First-principles data

| Formula | Symmetry | Case | Theory | Remark | Result |
|---|---|---|---|---|---|
| AlNi | Pm3̄m, cubic | Na on the Al site | PBEsol on r²SCAN geometries | not checked against measurements | solution energy (against bulk Na and bulk Al) 3.04 eV |
| Ti interstitial in a-Ta₄N₅ | - | relaxed from the largest voids, mean over sites | r2SCAN | not checked against measurements; a learned potential made the glass | solution energy (against bulk Ti) -1.72 eV |